CrAg8 in I4/mmm, neutral Ag vacancy (next to 10 Ag and 2 Cr), 27-atom cell, Cr-rich by DFT (r2SCAN) => formation energy 1.00 eV
BaCuSF, (100) film, about 8 Å thick, with H for the outermost F by DFT (r2SCAN) => theoretical energy gap 1.85 eV
PtNi2 in #12, Cu substituting for Ni (next to 8 Ni and 4 Pt), 1 of 24 replaced by DFT (PBEsol) => a-axis length 8.092 Å, b 3.665 Å, lattice parameter c 5.144 Å, average distance from the dopant site to its 12 nearest neighbors 2.573 Å, ΔV/V (per-atom volumes) 0.210 %
SnSi2Ge3 in #6 by r2SCAN-L (remark: doubtful: it includes the strain energy of another functional's geometry) => formation energy per atom 0.07 eV per atom
K3OBr in #127, (100)-oriented surface, 14.5 Å slab by hybrid DFT (HSE06) => IP 2.24 eV
V3Mo2Ru in #65, (010)-oriented surface, 19.2 Å slab by r2SCAN+D3(BJ)-ATM => D(E) averaged from about 0.2 eV below to about 0.2 eV above E_F 0.660 states/eV per atom
CoCl3 in #162, nanosheet, 1-layer slab by rVV10 => electron affinity (EA) 5.58 eV
NbRuAu in Cmcm by MS-B86bl => D(E) averaged from about 0.2 eV below to about 0.2 eV above E_F 0.458 states/eV per atom
NaBC in #194, (11-20)-oriented surface, 8.4 Å slab by HISS (remark: doubtful: it includes the strain energy of another functional's geometry) => specific surface energy 1.50 J m-2
Mg3RhPd2Ga3 in #189, Sn substituting for Mg, 1 of 9 replaced by r2SCAN+SOC => D(E) averaged from about 0.4 eV below to about 0.4 eV above E_F 0.362 states/eV per atom
Fr5RbH2Cl4 in #8, dopants on nearby sites by DFT (PBEsol) => defect pairing energy (negative when pairing is favourable) -0.018 eV
NiAs-type CoSb, (11-20)-oriented surface, 3.8 Å slab by HISS (remark: doubtful) => electron work function 4.40 eV
W2MoVO8 in #35 by DFT (PBEsol) => compression modulus 286 GPa
Zr3Ti3Ge2Si in #189, (10-10)-oriented surface, 18.2 Å slab by hybrid DFT (HSE06) (remark: doubtful: it includes the strain energy of another functional's geometry) => specific surface energy 2.33 J m-2
Y2SnN in #166 by MACE-MPA-0 (machine-learned potential) => G_H 45.10 GPa, E_Hill 112.7 GPa, C11 132.0 GPa, C12 44.01 GPa, C13 40.23 GPa, C33 163.1 GPa
Ta2Mo2SSe7 in #6, Te substituting for Se (site 4 of 7), 1 of 14 replaced by rVV10 => D(E) averaged from about 0.4 eV below to about 0.4 eV above E_F 0.577 states/eV per atom
PbBi3Fe3TiO12 in #1, neutral vacancy on the O sublattice (site 6 of 12), simulation box of 40 atoms by hybrid DFT (HSE06) (remark: not the ground state) => theoretical max. energy gap near E_F 1.227 eV, theoretical energy of the lowest unoccupied state relative to the highest occupied state 0.496 eV, M_tot per cell 28 μB, largest atomic spin magnetic moment 3.998 μB
YNiSiN, (100) film, about 7 Å thick (on the ordered crystal's own axes), with Fe for the outermost Ni by DFT (r2SCAN) (remark: doubtful) => electron work function 3.70 eV
Ti4RhCo in #123 by DFT (r2SCAN) => D(E) averaged from about 0.2 eV below to about 0.2 eV above E_F 0.629 states/eV per atom, DOS spin polarization near E_F 9.57 %, largest atomic spin magnetic moment 1.221 μB
In3BiTe in #11 by vdW-DF-cx => theoretical energy gap 0.00 eV
TaPd8 in I4/mmm, (100) surface, 12.4 Å film by BLYP (remark: doubtful: it includes the strain energy of another functional's geometry) => specific surface energy 1.24 J m-2
PtAg3 in #221, (311)-oriented surface, 7.3 Å slab by hybrid DFT (HSE06) (remark: doubtful: it includes the strain energy of another functional's geometry) => specific surface energy 1.16 J m-2
Mn2FePt2Ni7 in #65, neutral Ni on the Mn site, simulation box of 24 atoms by DFT (r2SCAN) => mean outward relaxation of the nearest neighbours around the defect -0.022 Å, max. displacement of host atoms 0.028 Å
GaAl2Te3 in C2/m, sheet, 2 layers by HISS => theoretical energy gap 2.47 eV
AgSn4Sb5 in #139, neutral vacancy on the Sb sublattice (next to 4 Ag and 2 Sn), simulation box of 50 atoms by r2SCAN-L => D(E) averaged from about 0.4 eV below to about 0.4 eV above E_F 0.491 states/eV per atom
GaAl4P2As3 in R3m, (11-20) surface, 5.9 Å film by r2SCAN+SOC => IP 5.62 eV
SrAl2Te4, (100) thin film, around 12 Å in thickness, indices relative to the ordered structure's axes, outermost Te exchanged for S by DFT (r2SCAN) => electron affinity (EA) 3.11 eV
Zr5Ge2Sb in #69, neutral Zr on the Ge site, 32-atom host supercell, chemical potentials taken from the elemental phases by DFT-LDA (remark: doubtful: it includes the strain energy of another functional's geometry) => formation energy 2.86 eV
Mg2NiSO3 in Amm2 by DFT-LDA => formation energy per atom -2.11 eV per atom
Al4SnGeTe2 in #82 by DFT (PBEsol) => effective mass of electrons 0.15 m_e
ζ-Ti4N3, (11-20)-oriented surface, 5.9 Å slab by DFT (PBEsol) => D(E) averaged from about 0.2 eV below to about 0.2 eV above E_F 0.694 states/eV per atom
SrGaN in #129, (100)-oriented surface, 5.7 Å slab by DFT (r2SCAN) => IP 3.64 eV